{"formula": "Y2Zr24O51", "sg": "Pmm2", "xc": "r²SCAN shifted to the HSE06 gap", "refractive index na at 589 nm": 2.24, "refractive index for 589 nm light polarised parallel to the b-axis": 2.23, "refractive index nc at 589 nm": 2.13}
{"formula": "Ca2LaRuO6", "sg": "P-1", "xc": "r²SCAN shifted to the HSE06 gap", "principal index of refraction at λ = 589 nm with vibration direction 36° from c": 2.27, "principal refractive index at 589 nm (50° from a)": 2.31, "refractive index n at 38° from [010] (λ = 589 nm)": 2.35}
{"formula": "ZrFeRbSe3", "sg": "P2_1/m", "xc": "r²SCAN+rVV10 shifted to the HSE06 gap", "principal index of refraction at λ = 589 nm with vibration direction 28° from c": 2.54, "principal refractive index at 589 nm (52° from a)": 3.19, "refractive index for 589 nm light polarised parallel to the b-axis": 3.53}
{"formula": "NbAlO4", "sg": "I4_1md", "xc": "r²SCAN shifted to the HSE06 gap", "n⊥c (λ = 589 nm)": 2.18, "refractive index nc at 589 nm": 2.26}
{"formula": "SnZnLa2S5", "sg": "Cmc2_1", "xc": "r²SCAN shifted to the HSE06 gap", "refractive index na at 589 nm": 3.28, "refractive index for 589 nm light polarised parallel to the b-axis": 3.37, "refractive index nc at 589 nm": 3.24}
{"formula": "RbCaAsO4", "sg": "Cmcm", "xc": "r²SCAN shifted to the HSE06 gap", "refractive index na at 589 nm": 1.69, "refractive index for 589 nm light polarised parallel to the b-axis": 1.73, "refractive index nc at 589 nm": 1.69}
{"formula": "Ni5O12As2", "sg": "C2", "xc": "r²SCAN+U shifted to the HSE06 gap", "refractive index for 589 nm light polarised parallel to the b-axis": 2.13, "principal index of refraction at λ = 589 nm with vibration direction 45° from c": 2.13, "principal refractive index at 589 nm (38° from a)": 2.57}
{"formula": "CdRa3Si2O8", "sg": "P-3m1", "xc": "r²SCAN shifted to the HSE06 gap", "n⊥c (λ = 589 nm)": 1.83, "refractive index nc at 589 nm": 1.86}